CsCaBi [Cmcm] / r²SCAN+rVV10 / volume: 43 Å³/atom
Ag3F8 [P-1] / DFT (r2SCAN) / density: 5.08 g/cm³ / energy above competing phases: 11 meV/atom / cohesive energy: 2.63 eV/atom
Cs2RhF7 [Fmmm] / DFT (r2SCAN) / largest atomic moment: 0.77 μB / magnetisation: 0.00 T / size of the spin polarisation at Fermi level: 5 %
GdNi5H3 [P31m] / DFT (r2SCAN) / formation energy: -0.2 eV/atom
CdZrF6 [R-3] / r²SCAN+U / volume: 17 Å³/atom
Ba2Pd4GaSn [Pmm2] / DFT (PBEsol) / computed band gap: 0.0 eV
K2Te [Fm-3m] / hybrid DFT (HSE06) / computed band gap: 2.9 eV
NaLuCr2O8 [I-4m2] / DFT (r2SCAN) / computed least direct gap: 2.39 eV